Computed values

rev-vdW-DF2 predicts that an adlayer of C2H4 on Ir(111) (1.03 nm² cell) has a mean energy of adsorption per adsorbed species at 1.0 nm⁻² (more negative = stronger binding, zero = unbound) of -1.39 eV, a mean energy of adsorption per adsorbed species at 1.9 nm⁻² (more negative = stronger binding, zero = unbound) of -1.37 eV, a mean energy of adsorption per adsorbed species at 2.9 nm⁻² (more negative = stronger binding, zero = unbound) of -1.35 eV, a mean energy of adsorption per adsorbed species at 3.9 nm⁻² (more negative = stronger binding, zero = unbound) of -1.33 eV, a mean energy of adsorption per adsorbed species at 4.8 nm⁻² (more negative = stronger binding, zero = unbound) of -1.22 eV and a mean energy of adsorption per adsorbed species at 5.8 nm⁻² (more negative = stronger binding, zero = unbound) of -1.14 eV.
r²SCAN+rVV10 gives the anatase polymorph of TiO2 with 1 O-site vacancy and substitution of 2 Ti by In per 8 formula units (lowest arrangement found, stress-free, space group P1) (remark: not checked against measurements; the anatase cell is probably only metastable; the anatase cell is partly reconstructed) an In effective coordination number of 6, a largest deviation of In from its ideal lattice site of 0.62 Å and a largest deviation of O from its ideal lattice site of 1.39 Å.
r2SCAN gives a Zn atom (bonded to 5 O; 3.62 Å from the defect) at interstitial H (charge -1; as H on metal; nearest metals In at 1.9 Å, In at 1.9 Å, In at 3.1 Å, Zn at 3.1 Å and Zn at 3.2 Å) in amorphous oxide of In and Zn in the atomic ratio 1:2 (remark: such values missed their lab check; a learned potential made the glass; usually not the lowest form at this charge) a zinc-67 quadrupolar coupling C_Q of 12.2 MHz and an EFG asymmetry parameter η of 0.23.
r2SCAN gives the nonpolar orthorhombic Pbcn polymorph of HfO2 at an Ce cation fraction of 6.25% (clamped to the polar phase's (111) plane at +1% biaxial strain, in its own lowest orientation, one quasi-random Hf30Ce2O64 cell) (remark: not checked against measurements) a pseudocubic short-axis length of 5.029 Å, an intermediate edge length of the pseudocubic cell of 5.214 Å and a longest cell edge in the pseudocubic setting of 5.524 Å.
ωB97M-V//ωB97X-D3(BJ) gives gaseous MoO(OH)2 (name: dihydroxooxomolybdenum) (remark: not checked against measurements; a ground state's spin is unsure) a vertical ionization energy of 8.65 eV, an adiabatic ionization energy of 8.00 eV, an electron affinity (vertical) of 1.01 eV and an AEA of 1.28 eV.
r2SCAN gives the N_O defect in amorphous InGaZnO4 with a low mass density of 4.75 g cm⁻³ (charge +1, as N bonded to an O, with O bonded to Zn at 1.89 Å, In at 2.20 Å, and N bonded to Ga at 1.88 Å, Zn at 1.99 Å, Zn at 2.00 Å, Zn at 2.46 Å) (remark: a learned potential made the glass; the holes would rather be in the valence band) a length of the O–N bond of 1.506 Å, a highest harmonic vibrational frequency of the defect atoms (host fixed) of 830 cm⁻¹, a Bader effective charge of that O of -0.86 e and a Bader effective charge of that N of -0.93 e.
optB88-vdW//r²SCAN+rVV10 predicts that the reaction N-H* + RuCp2 → N-Ru(C5H5)* + CpH (RuCp2 = bis(cyclopentadienyl)ruthenium) at a full inhibitor layer of acetic acid (bound by AcOH + NH2* → C2H3O2* + NH3; 4.3 per nm²), less one molecule per cell, on NH2/NH-terminated amorphous Si3N4 (4.3 NH2/nm², 4.3 NH/nm²) (1.16 nm² cell) (remark: not checked against measurements; its edge-sharing tetrahedra may be unusually reactive; one patch of a glass that a learned potential made; the slab has a lower form) has an apparent barrier (transition state vs. separated reactants) of 2.30 eV, a surface reaction barrier starting from the adsorbed state of 3.26 eV, a change in transition-state energy on inhibition, inhibited minus uninhibited, most favourable site on each surface of 0.82 eV, a reaction energy from the separated reactants to the adsorbed products of 1.48 eV and an overall reaction energy, separated reactants to separated products of 2.09 eV.
HSE06 predicts that the point defect Al_{N} in wurtzite AlN (P6_3mc, no. 186) (charge 0, spin 1, about C3v symmetry, nucleus: Al with 4 N at 1.87 to 1.90 Å, 4.88 Å from the atom with the most spin, mean of 6 alike) (remark: the isotropic part lacks core polarization) has an isotropic component of the aluminum-27 hyperfine interaction of 6.92 MHz and a ²⁷Al anisotropic hyperfine constant b (A∥ = a + 2b) of 0.80 MHz.
r2SCAN gives diffusion of interstitial copper in ZrHfO4 (Pc, no. 7) (an ordered alloy, path: the lowest for long-range travel along one line, charge +2) (remark: a rival form or path lies close; not checked against measurements) a ΔVm (> 0 if the migration barrier rises under compression) of 2.6 Å^3.
rev-vdW-DF2 predicts that Ru(PF3)2/RuAl(100) (Al-terminated) has a d_min(Ru–Al), adsorbate Ru to surface Al of 2.55 Å, a shortest bond between an Ru atom of the adsorbate and an Ru atom of the surface of 2.99 Å, a d_min(P–Al), adsorbate P to surface Al of 2.93 Å, an adsorbate Ru–P bond length of 2.19 Å and a longest F-P bond length in the adsorbate of 1.61 Å.
ωB97M-V/C-PCM//B3LYP-D4 gives the cleavage of the Si–O bond by aqueous NH2O⁻ in the Si(OH)2F-OSiH3 cluster model of SiO2 (3 further explicit waters, etchant at 1 mol/L, associative path) (remark: this method missed its lab check; the change with temperature is unreliable) a log₁₀(k_TST/s⁻¹) per bond (80 °C, [etchant] = 1 M) of 3.4.
r2SCAN predicts that an O atom (bonded to 4 In; 3.30 Å from the defect) at interstitial H (charge +1; as a hydroxyl; nearest metals Zn at 2.3 Å, Zn at 2.5 Å, Zn at 2.5 Å, In at 2.6 Å and In at 2.7 Å) in amorphous In-Ga-Zn oxide (In:Ga:Zn = 3:1:2) (remark: not checked against measurements; a learned potential made the glass; without the cell's charged background, about 0.2 eV higher per unit of positive charge; with the core hole its sign may differ) has an initial-state ΔBE(O 1s) vs. the O mean in the defect-free film of 0.32 eV and a defect-induced initial-state shift in the O 1s binding energy of the same atom of 0.03 eV.
LDA predicts that polar orthorhombic (Pca21) Hf0.5Zr0.5O2 with S on 3.12% of the anion sites (stress-free, one quasi-random Hf16Zr16O62S2 cell, uniform polarization reversal with the polar and spacer layers swapping roles) (remark: not checked against measurements) has a ferroelectric switching barrier of 97.6 meV per formula unit, a relative energy of the reversed state (initial state = 0, dopants not redistributed) of 42.2 meV per formula unit and a half the switched polarization along c of 58.3 μC cm⁻².
r2SCAN predicts that the point defect Cr_{i} in cubic GaP (remark: a lower state may be missing) has an unpaired-electron count n_unp at a net charge of +2 of 4, an unpaired-electron count n_unp at a net charge of +1 of 5, an unpaired-electron count n_unp at a net charge of 0 of 4, an unpaired-electron count n_unp at a net charge of -1 of 3, a m_loc(Cr), q = +2, PAW-sphere projection of 3.21 μ_B and a m_loc(Cr), q = +1, PAW-sphere projection of 3.44 μ_B.
HSE06 on r²SCAN+rVV10 geometries predicts that a free-standing (101) slab of polar orthorhombic (Pca21) ZrO2 with 5 cation layers (polar axis c, bare, faces named by its polarization as cut) (remark: not checked against measurements) has a parent bulk phase energy with the monoclinic (P21/c) bulk set to zero of 62.7 meV per cation.
r²SCAN with HSE06 band edges predicts that the point defect Be_{Al} in alpha-Al2O3 (with the pure elements as reservoirs) (remark: not checked against measurements) has a defect formation energy at mid-gap of 1.91 eV and a thermodynamically stable charge state at EF = E_VBM + Eg/2 of -1 e.
DD-r²SCAN predicts that the point defect Re_{Si} in 4H-SiC (on the quasi-cubic site of Si, net spin 1 μB at charge +2 and 2 μB at charge +1) (remark: such barriers missed their lab check, and real ones can be far lower) has a hole capture barrier Eb (classical, CCD, initial charge state q = +1) of 0.01 eV and a Marcus barrier height for hole trapping at the defect with charge +1 of 0.01 eV.
LAK on r²SCAN geometries gives an O atom (neighbours Zn at 1.84 Å (which has 4 O), Zn at 1.89 Å (4 O), Zn at 1.91 Å (3 O); 2.93 Å from the defect) at interstitial H (charge -1; as H on metal; nearest metals Zn at 1.6 Å, Zn at 1.7 Å, Zn at 3.2 Å, Zn at 3.2 Å and Zn at 3.2 Å) in amorphous oxide of Ga and Zn in the atomic ratio 1:5 (remark: such values missed their lab check; a learned potential made the glass; usually not the lowest form at this charge) a ¹⁷O QCC (C_Q) of 4.75 MHz and an EFG asymmetry parameter η of 0.03.
ωB97M-V//ωB97X-D3(BJ) predicts that gaseous Nb(NH2)⁺ (cation of: amidoniobium) has a spin multiplicity of the ground state of 4.
rev-vdW-DF2 gives H2O adsorbed on Si-terminated CoSi2(111) precovered with 5.4 SiCl per nm² (1.12 nm² cell) (remark: this method missed its lab check on clean surfaces) a chemisorption or physisorption energy (negative if bound) of -0.48 eV and a coverage-induced change in adsorption energy from the clean surface (positive if weaker) of -0.14 eV.
PBEsol + non-self-consistent spin-orbit coupling on rescaled r²SCAN geometries predicts that a free-standing wire, 0.92 nm across and running along [10-10], of MoP (P-6m2, no. 187) (26 atoms per repeat, as Mo13P13, 300 K, current along the wire) (remark: not checked against measurements; functionals differ widely on its moments) has a G_ball of 3.13 G₀, a Sharvin conductance per unit cross section GSh/A of 0.367 ×10¹⁵ S/m², a ballistic conductance per unit area relative to bulk of 0.593 and a bulk-normalized conductivity (CRTA, same τ as bulk) of 0.176.
r²SCAN with semicore states predicts that an In atom (bonded to 4 O at 2.02 to 2.15 Å) in In2O3 in the amorphous state (defect-free, quenched sample 2) (remark: such values missed their lab check, which had only other elements; a learned potential made the glass) has a ¹¹⁵In quadrupolar coupling constant C_Q of 194 MHz.
r2SCAN predicts that an O atom (neighbours Zn at 1.96 Å (which has 4 O), In at 2.06 Å (5 O), In at 2.20 Å (6 O), In at 2.23 Å (4 O); 2.74 Å from the defect) at an O vacancy (charge +1; the missing O was bonded to 2 In and 2 Zn; nearest metals Zn at 2.0 Å, In at 2.0 Å, In at 2.4 Å, Zn at 2.8 Å and In at 3.4 Å) in a-InGaZnO (In:Ga:Zn = 2:1:3) (remark: a learned potential made the glass; it may ionize in a larger cell; this form is never the stable one in HSE06) has a spin-up minus spin-down s-electron count in the atomic PAW sphere of 0.006 electrons and a p contribution to the atom's net spin in its projector augmented-wave (PAW) sphere of 0.049 electrons.
r²SCAN+rVV10 gives HF-dosed m-HfO2(-111), initially clean, at an uptake of 6.9 HF nm⁻² (1.31 nm² cell) (remark: a rebuilt layer, which a real surface needn't reach) an average Bader charge, before surface modification, on surface Hf atoms that receive 1 added F of 2.69 e, a final-state mean Bader charge of surface hafnium bonded to 1 added F of 2.74 e, an initial mean bond distance to back-bonded O neighbors, intact bonds, for surface Hf that takes up 1 added F of 2.153 Å and a mean interatomic distance along intact Hf–O back bonds in the modified surface, for surface Hf binding 1 added F of 2.152 Å.
r2SCAN predicts that H at the (10-11)[1-210] symmetric tilt grain boundary in hcp Ru (1.52 solute atoms per nm²) (remark: this method missed its lab check) has a solute segregation energy from its most stable site in bulk Ru to the most favourable segregation site (negative for exothermic segregation) of -0.06 eV.
r²SCAN-D4//PBE0-D3(BJ) predicts that the gas-phase reaction SiCl3F → SiCl2F + Cl has a ΔH_rxn at 298 K of 455.9 kJ/mol.
HSE06 on r²SCAN geometries predicts that an O atom (bonded to 2 In and 2 Zn at 1.92 to 2.27 Å) in amorphous In-Ga-Zn oxide (In:Ga:Zn = 4:2:3) (defect-free, quenched sample 4) (remark: such values missed their lab check; a learned potential made the glass; the sign means little, as η is near 1) has a ¹⁷O QCC (C_Q) of -2.70 MHz.
r²SCAN+rVV10 gives the reaction Si-O + NH3 → Si-NH2 + H-O of one molecule with one Si-O bond in amorphous Al2SiO5 (at one 1.57 Å bond picked as typical, with the attacked Si bonded to 4 O, and the leaving O to 1 Si and 1 Al at an angle of 162° to the bond) (remark: this method missed its lab check on reaction energies; a learned potential made the glass; other bonds change too; the search is unsure in glasses with a metal; the attacked bond doesn't fully break) a ΔG of reaction at 25 °C, 1 bar per gas of 1.51 eV, a ΔG of reaction at 400 °C, 1 bar per gas of 2.18 eV and a ΔG of reaction at 900 °C, 1 bar per gas of 3.02 eV.
PBEsol gives layered hexagonal (held flat) Al0.75Sc0.25N with Y on 8.33% of the cation sites (clamped to the wurtzite phase's (0001) plane at +1% biaxial strain, one quasi-random Al32Sc12Y4N48 cell) (remark: not checked against measurements) a unit-cell edge length a of 3.323 Å and a c of 4.490 Å.
HSE06 on r²SCAN geometries predicts that an H atom (of a hydroxyl; nearest O at 1.022 and 1.50 Å; its O has Ga at 1.94 Å (which has 5 O), In at 2.18 Å (6 O), In at 2.54 Å (6 O)) at interstitial H (charge +1; as a hydroxyl; nearest metals Ga at 2.4 Å, Ga at 2.5 Å, In at 2.5 Å, In at 2.6 Å and Ga at 3.1 Å) in amorphous oxide of In and Ga in the atomic ratio 1:1 (remark: such values missed their lab check, which had only other elements; a learned potential made the glass) has a C_Q(²H) of 0.142 MHz and an EFG asymmetry parameter η of 0.06.
PBE0-D3(BJ)//ωB97X-D3(BJ) predicts that the formation of the H2O⁺/ScCl3⁻ ion pair in electron collisions with free ScCl3(OH2) molecules (remark: not checked against measurements) has a thermochemical threshold Eth(0 K) of 11.74 eV.
detailed balance with unit sticking on rev-vdW-DF2 gives CH3CH(CH3)NCHCHNC(CH2)CH3 on Ni/Si-terminated NiSi(111) (remark: this method missed its lab check on binding energies) a log10 of the desorption rate constant in s⁻¹ at 200 °C of -23.2, a log10 of the desorption rate constant in s⁻¹ at 300 °C of -15.5 and a log10 of the desorption rate constant in s⁻¹ at 400 °C of -10.1.